Simulation summary

Calculations on KBC3F5 (P21/c, No. 14) with r²SCAN shifted to the HSE06 gap yield a refractive index at 589 nm (at 22° from a) of 1.43, a refractive index at 589 nm (along b) of 1.64 and a refractive index at 589 nm (at 50° from c) of 1.66.